DFT results

hybrid DFT (HSE06) run on tetragonal BaSr2Lu2O6 (space group I4/mmm, no. 139) finished: electron band mass = 1.10 m_0
DFT (r2SCAN) run on monoclinic BaCa5O6 (space group C2/m, no. 12), -1.5% biaxial strain parallel to (001) (remark: doubtful) finished: electron band mass = 0.55 m_0
HSE06+D3(BJ) run on monoclinic LiH4PCO3 (space group P21/c, no. 14) finished: electron band mass = 0.62 m_0
optB88-vdW run on tetragonal BaCu2O2 (space group I41/amd, no. 141) finished: electron band mass = 0.32 m_0
DFT (PBEsol) run on cubic ordered Ba0.5Sr0.5HfO3 (space group Fm-3m, no. 225) finished: electron band mass = 0.47 m_0
GLLB-SC run on Ba2BiTaO6 (space group C2/m), -4.5% uniaxial strain along [010], other dimensions held finished: electron band mass = 0.58 m_0
vdW-DF2 run on monoclinic C22H18B2 (space group P21/c, no. 14), at 4 GPa finished: electron band mass = 1.50 m_0
SOGGA run on tetragonal BeCdSe2 (space group I-42d, no. 122) finished: electron band mass = 0.16 m_0
DFT (PBEsol) run on BiSbTe3, ultrathin sheet finished: electron band mass = 0.09 m_0
HLE17 run on monoclinic C2H6Hg (space group P21/c, no. 14), shear strain of +2.25% between the [001] and [010] directions finished: electron band mass = 1.51 m_0
HSE06+D3 run on 3R-MoS2 (space group R3m, no. 160) (remark: doubtful) finished: electron band mass = 0.60 m_0; vs measured: MoS2 (P63/mmc): electron mass 0.85 m_e (approximate, electron-doped surface layer, density of order 1e13 cm-2, ARPES)
BLYP run on trigonal Ca2ZnS3 (space group P-3m1, no. 164) finished: electron band mass = 0.29 m_0
GLLB-SC run on CuPt-ordered GaP0.5As0.5, at 1.5 GPa (remark: doubtful) finished: electron band mass = 0.15 m_0
hybrid DFT (HSE06) run on CoRh3Bi4S4 (space group R3) finished: electron band mass = 2.03 m_0
DFT (r2SCAN) run on cubic Sr2CoNbO6 (space group Fm-3m, no. 225) (remark: doubtful) finished: electron band mass = 0.50 m_0
rMS-RPBEl run on orthorhombic K2SI3Br3 (space group Fmm2, no. 42), +1.6% biaxial strain parallel to (001) finished: electron band mass = 0.34 m_0
hybrid DFT (HSE06) run on tetragonal FrK2NbO4 (space group I-42m, no. 121), shear strain of +1.5% between the [110] and [001] directions finished: electron band mass = 0.51 m_0
MS-B86bl run on triclinic C8H10N2O6 (space group P1, no. 1), at 1.5 GPa finished: electron band mass = 4.45 m_0
rSCAN run on orthorhombic Li2FeAlO4 (space group Pmn21, no. 31) (remark: doubtful) finished: electron band mass = 7.60 m_0
DFT (LDA) run on monoclinic CaCd2S3 (space group C2/m, no. 12), same cell size and shape as CaMg2S3 finished: electron band mass = 0.42 m_0
HLE16 run on tetragonal CsSrBi (space group P4/nmm, no. 129), at 2 GPa finished: electron band mass = 0.26 m_0
DFT (PBEsol) run on tetragonal Rb2MoOCl5 (space group I4mm, no. 107), +1% biaxial strain parallel to (110) (remark: doubtful) finished: electron band mass = 1.68 m_0
rVV10 run on C2H5F6N2Bi (space group P21/c), on the lattice of C2H5F6N2Sb finished: electron band mass = 1.97 m_0
MS1 run on orthorhombic CsAlTe2 (space group Immm, no. 71) finished: electron band mass = 0.53 m_0
HSE06+D3(BJ) run on triclinic C16H24B2P2 (space group P-1, no. 2), at 1 GPa finished: electron band mass = 2.11 m_0
v2-sregTM run on rhombohedral LiAlS2 (space group R-3m, no. 166) finished: electron band mass = 0.55 m_0
DFT (PBEsol) run on trigonal LaTaN2O (space group P3221, no. 154) finished: electron band mass = 0.34 m_0
DFT (r2SCAN) run on tetragonal GeSe2 (space group P41212, no. 92), shear strain of +4.5% between the [100] and [001] directions finished: electron band mass = 0.58 m_0
DFT (PBEsol) run on trigonal Mg2PbZnS4 (space group P3m1, no. 156) finished: electron band mass = 0.69 m_0
DFT (r2SCAN) run on rhombohedral InGaZnO4 (space group R3m, no. 160), +1.5% biaxial strain parallel to (11-20) finished: electron band mass = 0.22 m_0; vs measured: unstrained InGaZnO4 (amorphous): electron mass 0.34 m_e
DFT (r2SCAN) run on rhombohedral Mg3Pb5S8 (space group R3m, no. 160) finished: electron band mass = 0.77 m_0
DFT (PBEsol) run on tetragonal AlBN2 (space group P-4m2, no. 115), -1.5% biaxial strain parallel to (110) finished: electron band mass = 0.41 m_0